Computed values

DFT (r2SCAN) run on tetragonal Sc3SiN (No. 127), (100) facet, film 12.1 angstroms in thickness finished: surface energy = 1.45 J/m2
PBE0 run on rhombohedral CaMgP2Se6 (No. 146) finished: calculated band gap = 3.86 eV
optB86b-vdW run on rhombohedral SnSb2Te4 (No. 166), Ag dopant on a Sn site (Ag(Sn)), substituted fraction x = 1/4 (remark: doubtful: it includes the strain energy of another functional's geometry) finished: substitution energy = 0.64 eV
hybrid DFT (HSE06) run on monoclinic TaNbO5 (No. 5) finished: calculated widest gap near the Fermi level = 4.316 eV, calculated gap between filled and empty levels = 4.316 eV
HISS run on triclinic Ni12AlAgCu2 (No. 2) finished: density of states within about 0.4 eV of the Fermi level = 0.232 states/eV per atom, spin polarisation near the Fermi level = -11.05 %, largest spin moment on one atom = 0.956 μB
hybrid DFT (HSE06) run on monoclinic NbMoAl6 (No. 12), (010) facet, film 7.7 angstroms in thickness (remark: doubtful: it includes the strain energy of another functional's geometry) finished: surface energy = 1.99 J/m2
DFT (PBEsol) run on rhombohedral Ca3CoMnO6 (No. 167), neutral O vacancy (V(O)), pure-element reservoirs, 44-atom supercell finished: formation energy = 3.45 eV
DFT (r2SCAN) run on tetragonal VSn (No. 139), (001) facet, film 14.8 angstroms in thickness finished: work function = 4.46 eV